DFT results

tetragonal Hg2ZnSTe2 (I-4m2, tetragonal) / PBEsol / lowest ω_opt(Γ) (< 0 if imaginary): 24.15 cm⁻¹
monoclinic MnRu5Sn6 (C2/m, monoclinic) / SevenNet-l3i5 (machine-learned potential) (remark: without LO-TO splitting) / highest-frequency Γ mode without LO–TO splitting: 233 cm⁻¹
rhombohedral Hf6Zn7 (R-3m, rhombohedral) / PBEsol / lowest ω_opt(Γ) (< 0 if imaginary): 63.74 cm⁻¹
trigonal NaInSnF6 (P312, trigonal) / PBEsol / single-crystal elastic constant C33: 21.25 GPa / single-crystal elastic constant C44: 9.58 GPa / ν_H: 0.344 / longitudinal sound speed in the polycrystalline material: 2.977 km/s / v_t (polycrystal): 1.451 km/s / Debye temperature (elastic): 185.7 K